{"formula": "BaAgN2", "sg": "P4/mmm", "case": "on the lattice of BaAgO2", "xc": "GGA-PBEsol", "density of states within about 0.2 eV of the Fermi energy [states/eV per atom]": 1.157, "Fermi velocity averaged over the Fermi surface [10⁵ m/s]": 3.198, "Drude plasma energy ħω_p averaged over directions [eV]": 4.764, "ħω_p,ab [eV]": 5.232, "ω_p ∥ c [eV]": 3.651, "direction-averaged ρλ [10⁻¹⁶ Ω m²]": 8.215}
{"formula": "WC-type ZrSe", "sg": "P-6m2, No. 187", "xc": "r2SCAN+SOC", "density of states within about 0.2 eV of the Fermi energy [states/eV per atom]": 0.092}